Simulation summary

We ran PBE+D4 on Cu2AuAsS4 (P-42m) and found that its near-Fermi-level density of states (DOS, window half-width ≈ 0.4 eV) is 0.477 states/eV per atom.
When a neutral Sc-on-Ru antisite in ScRu (R-3m) (under +2% of biaxial strain in the (111) plane, 32-atom cell) is calculated with DFT (PBEsol), the near-Fermi-level density of states (DOS, window half-width ≈ 0.4 eV) is 0.691 states/eV per atom.
When the Ge(Sb) defect in SbI4 (Imma) (on 1 of 6 sublattice sites) is calculated with PBE+D3(BJ), the near-Fermi-level density of states (DOS, window half-width ≈ 0.4 eV) is 0.680 states/eV per atom.
When Al2CaSi2 (P-3m1) is calculated with DFT-LDA, the near-Fermi-level density of states (DOS, window half-width ≈ 0.4 eV) is 0.157 states/eV per atom.
We ran DFT-LDA on Y3InP2N2 (P4/mmm) and found that its near-Fermi-level density of states (DOS, window half-width ≈ 0.4 eV) is 0.194 states/eV per atom.
When FeNiB (Ima2) is calculated with r2SCAN meta-GGA, the near-Fermi-level density of states (DOS, window half-width ≈ 0.4 eV) is 0.543 states/eV per atom, the spin polarization near EF is -54.31 % and the maximum local spin moment is 2.386 μ_B.
When the neutral Ir(W) defect (site 2 of 2) in IrRuW2O8 (Cmm2) (cell size N_atoms = 24) is calculated with AM05 (remark: doubtful: the average over energy may be far from the value at the Fermi level itself, and can even change the other way), the near-Fermi-level density of states (DOS, window half-width ≈ 0.4 eV) is 0.301 states/eV per atom.
When a neutral Ga-on-Cd antisite (site 2 of 2) in LiCdGa2 (P2/m) (24-atom cell) is calculated with r2SCAN+D3(BJ), the near-Fermi-level density of states (DOS, window half-width ≈ 0.4 eV) is 0.323 states/eV per atom.
We ran r2SCAN meta-GGA on the neutral V(Mn) defect in manganese diselenide (Pa-3) (cell size N_atoms = 24) and found that its near-Fermi-level density of states (DOS, window half-width ≈ 0.4 eV) is 0.561 states/eV per atom, its spin polarization near EF is -17.19 %, its net μ_spin per cell is 17.17 μ_B and its maximum local spin moment is 3.522 μ_B.
We ran DFT (PBE) on the Co(Fe) defect in orthorhombic iron tetraboride (on 1 of 8 sublattice sites) and found that its near-Fermi-level density of states (DOS, window half-width ≈ 0.4 eV) is 0.360 states/eV per atom.
We ran r2SCAN meta-GGA on the P(C) defect (site 3 of 3) in Ti8C5 (R-3m) (with 20% phosphorus) and found that its near-Fermi-level density of states (DOS, window half-width ≈ 0.4 eV) is 0.448 states/eV per atom.
When the neutral Li(i) defect in CuAgMg2Sb2 (R3m) (cell size N_atoms = 24) is calculated with DFT (PBE), the near-Fermi-level density of states (DOS, window half-width ≈ 0.4 eV) is 0.186 states/eV per atom.
We ran DFT (PBEsol) on vanadium nitride (P6_3/mmc) and found that its near-Fermi-level density of states (DOS, window half-width ≈ 0.4 eV) is 0.470 states/eV per atom.
We ran DFT (PBE) on TaSiC2 (P6_3mc) and found that its near-Fermi-level density of states (DOS, window half-width ≈ 0.4 eV) is 0.353 states/eV per atom.
When the neutral Vac(S) defect (6-fold site) in trivanadium tetrasulfide (P6_3/m) (cell size N_atoms = 28) is calculated with rev-vdW-DF2, the near-Fermi-level density of states (DOS, window half-width ≈ 0.4 eV) is 0.619 states/eV per atom.
When Ti2Pt6Si7Ge (Cm) (middle pair) is calculated with r2SCAN meta-GGA, the near-Fermi-level density of states (DOS, window half-width ≈ 0.4 eV) is 0.439 states/eV per atom and the E(pair) − E(isolated defects) is 0.093 eV.
When the Mn(Fe) defect in Ni2Fe (I4/mmm) (on 1 of 9 sublattice sites) is calculated with r2SCAN meta-GGA, the near-Fermi-level density of states (DOS, window half-width ≈ 0.4 eV) is 0.707 states/eV per atom, the spin polarization near EF is -57.63 %, the net μ_spin per cell is 37.6 μ_B and the maximum local spin moment is 3.336 μ_B.
When the neutral V(Te) defect (site 1 of 3) in monoclinic Cr5Te8 (C2/m) (cell size N_atoms = 26) is calculated with DFT (PBEsol), the near-Fermi-level density of states (DOS, window half-width ≈ 0.4 eV) is 0.432 states/eV per atom, the spin polarization near EF is 63.19 %, the net μ_spin per cell is 30.11 μ_B and the maximum local spin moment is 3.097 μ_B.
When the neutral Mg(Zn) defect in ZnAgMg2 (Fm-3m) (cell size N_atoms = 32) is calculated with r2SCAN meta-GGA, the near-Fermi-level density of states (DOS, window half-width ≈ 0.4 eV) is 0.252 states/eV per atom.
When WNbSSe3 (P3m1) is calculated with GFN1-xTB (tight binding) (remark: doubtful: it relaxed to a cell whose proportions differ from the given one's by over 8%), the near-Fermi-level density of states (DOS, window half-width ≈ 0.4 eV) is 0.550 states/eV per atom.
When WNbS3Se (C2/m) is calculated with vdW-DF-C09 (remark: doubtful), the near-Fermi-level density of states (DOS, window half-width ≈ 0.4 eV) is 0.466 states/eV per atom.
We ran DFT-LDA on A15 Nb3Ga (Pm-3n) and found that its near-Fermi-level density of states (DOS, window half-width ≈ 0.4 eV) is 1.290 states/eV per atom.
We ran PW91 on Li2Si (R-3m) and found that its near-Fermi-level density of states (DOS, window half-width ≈ 0.4 eV) is 0.191 states/eV per atom.
We ran DFT (PBE) on PtIrGe2 (Pmn2_1) and found that its near-Fermi-level density of states (DOS, window half-width ≈ 0.4 eV) is 0.176 states/eV per atom.